Computed values

1. Na2ZnSiO4 (sodium zinc orthosilicate) (Pc): r²SCAN formation energy per atom -2.35 eV atom⁻¹
2. HfOsSi (Ima2): r²SCAN elongation of the equilibrium crystal habit 1, ECS flatness 1.09, dominant facet family's share of the equilibrium crystal shape (ECS) area 48 %, mean specific surface energy of the Wulff polyhedron 2.39 J/m^2, formation energy of a 5 nm nanoparticle -0.610 eV atom⁻¹, sphericity of the equilibrium crystal shape 0.94
3. VFe2B4 (Immm): GGA-PBEsol maximum local moment m_max 1.08 Bohr magnetons, magnetization 0.48 T, abs((N_↑ − N_↓)/(N_↑ + N_↓)) at EF 56 %, lowest energy among non-FM spin configurations, referenced to FM 5 meV per magnetic atom
4. Y2N (P-3m1): r²SCAN total magnetic moment per atom 0.00 Bohr magnetons per atom
5. Zr2Nb2C3 (C2/m), (001) surface: r²SCAN (remark: on (001), next to Nb and Zr) energy of dissociatively adsorbed H2O with adjacent fragments, using the r²SCAN functional -4.05 eV
6. Ruddlesden-Popper Sr3Mo2O7: GGA-PBEsol volumetric mass density 5.94 g/cm³, energy above the convex hull of competing phases 3 meV atom⁻¹, N(EF) 0.39 per eV per atom
7. MgHgSe2 (Pmn21): r²SCAN calculated band gap Eg 0.86 eV
8. La3Pd4 (R-3), (14-50) surface: the study of adsorption in HSE06 (starting from r2SCAN's structures) energy of oxygen adsorption with the Heyd–Scuseria–Ernzerhof (HSE06) functional -2.029 eV
9. In3VO7 (Cmcm), (110) surface: r2SCAN+U CO adsorption energy at a metal or metalloid cation site -0.43 eV
10. La11V4O26 (P-1): r2SCAN+U (remark: the magnetic order is undecided) total magnetic moment per atom 0.02 Bohr magnetons per atom
11. Sc4C3 (I-43d), iron interstitial (Fe_i): r²SCAN (remark: with the framework broken) binding energy Eb of one inserted Fe atom -3.88 eV
12. Mg3Ag6Ga (P21/m), neutral magnesium vacancy defect (Vac_Mg): r²SCAN change in total cell magnetization due to one vacancy 0.00 Bohr magnetons